Simulation summary

At the PET-OMat-S (machine-learned potential) level, Zn3CdSeS2Te (Imm2) shows a Voigt–Reuss–Hill shear modulus of 23.39 GPa, an E_Hill of 61.15 GPa, a largest normal-mode wavenumber at the simulation cell's Brillouin-zone center of 274.3 1/cm, a ΔE_mix vs. Imm2 CdZn3Se3Te and Imm2 CdZn3S3Te of 0.233 meV/atom, a Poisson's ratio (Hill) of 0.307 and a longitudinal wave velocity of the polycrystalline aggregate of 4.158 km/s.